First-principles data

breaking of the Ge–O bond of cluster Ge(GeH3)3–OGeH3 (model of the native oxide on germanium) by H3PO4 in water, 3 further explicit waters, etchant at 1 mol/L, associative path by ωB97M-V/SMD//B3LYP-D4 (remark: this method missed its lab check) -> Gibbs energy of activation at 25 °C taken as the largest increase from the reactants or any preceding minimum 52.1 kJ/mol, log10 of the Eyring rate constant per bond (s⁻¹) at 25 °C and 1 M etchant 3.7, log_10 of the per-bond second-order Eyring rate constant (M⁻¹ s⁻¹) at 25 °C in the dilute limit 3.7
the aqueous cleavage of the Zr-O bond of ZrF3-OZr(OH)3 (a cluster model of ZrO2) by water, 3 further explicit waters, in pure water, hydrolysis by PBE0-D3(BJ)/SMD//B3LYP-D4 (remark: this method missed its lab check; the metal has fewer neighbors than in many solids, so may react far more easily than its film; the metal may hold too few waters; ωB97M-V's barriers on metals are below measured ones; forms with a further bridge, which can be much lower, were left out) -> Gibbs energy of activation at 25 °C taken as the largest increase from the reactants or any preceding minimum 44.5 kJ/mol, log10(k_Eyring/s⁻¹) per bond at 25 °C in pure water 5.0
B-O bond breaking by aqueous H3PO4 etchant in a B(OH)2-OSi(OH)3 cluster model of BSG (borosilicate glass), 6 further explicit waters, etchant at 1 mol/L, an alternative to the lowest path found, associative path by r2SCAN-D4/SMD//B3LYP-D4 (remark: this method missed its lab check) -> Gibbs energy of activation at 25 °C taken as the largest increase from the reactants or any preceding minimum 56.3 kJ/mol
the aqueous cleavage of the Si-N bond of Si(NH2)2(OH)-NHSiH3 (a cluster model of silicon nitride) by water, 6 further explicit waters, in pure water, associative path by LC-ωPBE-D3(BJ)/SMD//B3LYP-D4 (remark: this method missed its lab check; ωB97M-V's Si-N barriers are far below those from measured etch rates) -> Gibbs energy of activation at 25 °C taken as the largest increase from the reactants or any preceding minimum 45.6 kJ/mol, log10(k_Eyring/s⁻¹) per bond at 25 °C in pure water 4.8
Si–N bond cleavage in the silicon nitride cluster model Si(NH2)F2-NHSiH3 by F⁻ with NH4⁺ in aqueous solution, 3 further explicit waters, etchant at 1 mol/L, its parts already together, associative path by ωB97M-V/C-PCM//B3LYP-D4 (remark: this method missed its lab check; probably overstates the barrier, as another protonated group would leave first; ωB97M-V's Si-N barriers are far below those from measured etch rates) -> Gibbs energy of activation at 25 °C taken as the largest increase from the reactants or any preceding minimum 37.7 kJ/mol, log10 of the reaction rate per bond in 1/s from the Eyring equation at 25 °C with the preassociated etchant complex at 1 M 6.2
oxidation of the Ge–Si bond in the SiGe cluster model Ge(SiH3)F2-SiH3 by HO2⁻ in water, 3 further explicit waters, etchant at 1 mol/L, multistep oxidation by ωB97M-V/C-PCM//B3LYP-D4 (remark: this method missed its lab check; rough, as its top isn't a saddle; ωB97M-V's barriers for Ge and SiGe are far above those from measured etch rates) -> ΔG‡(25 °C, largest rise from reactants or any earlier minimum, incl. off-path) 55.9 kJ/mol, log10 of the Eyring rate constant per bond (s⁻¹) at 25 °C and 1 M etchant 3.0
the aqueous cleavage of the Si-Si bond of SiF2-Si on an edge of a ten-atom cage cut from silicon and capped with H, as on a (100) face (a cluster model of silicon) by OH⁻ with N(CH3)4⁺, 3 further explicit waters, etchant at 1 mol/L, its parts already together, associative path by r2SCAN-D4/SMD//B3LYP-D4 (remark: this method missed its lab check; rough, as its top isn't a saddle) -> Gibbs energy of activation at 25 °C taken as the largest increase from the reactants or any preceding minimum 38.2 kJ/mol, log10 of the reaction rate per bond in 1/s from the Eyring equation at 25 °C with the preassociated etchant complex at 1 M 6.1
the aqueous cleavage of the Si-O bond of Si(CH3)2(OH)-OSiH3 (a cluster model of a low-k organosilicate) by OH⁻ with N(CH3)4⁺, 3 further explicit waters, etchant at 1 mol/L, its parts already together, associative path by LC-ωPBE-D3(BJ)/SMD//B3LYP-D4 (remark: this method missed its lab check) -> Gibbs energy of activation at 25 °C taken as the largest increase from the reactants or any preceding minimum 68.0 kJ/mol, log10 of the reaction rate per bond in 1/s from the Eyring equation at 25 °C with the preassociated etchant complex at 1 M 0.9